Q: What does GGA-PBE give for Al(OH)F<sub>2</sub> (Pnma, No. 62)?
A: The crystallographic density D<sub>x</sub> is 2.78 g/cc, the energy above the convex hull of competing phases is 24 meV atom⁻¹ and the cohesive energy (E<sub>coh</sub>) is 4.90 eV per atom.

Task: estimate the r2SCAN+U result for strontium manganite (Pnma, No. 62).
Answer: crystallographic density D<sub>x</sub> 5.01 g/cc and energy above the convex hull of competing phases 29 meV atom⁻¹